formula, space group, system, functional, remark, result
Li2CdSiTe2Se2, C2, -, DFT-r2SCAN, -, isotropic aggregate VS 1.839 km/s; Debye temperature from elastic constants 204.1 K
Ca2In2Bi3, -, "(001) surface slab, ~10 Å slab cut parallel to {0001} of the hexagonal parent structure, with Ga occupying the outermost In sites", DFT-HSE06, doubtful, electron work function 4.40 eV